First-principles data

compound  symmetry  system  theory  result
orthorhombic CdMnTe₂  Cmmm  -1% biaxial strain in the (100) plane  HSE06  largest spin moment on one atom 4.568 μB
Ge3Si3N8  C2  +0.5% uniaxial strain along [100]  HSE06@PBE  computed smallest direct gap 4.326 eV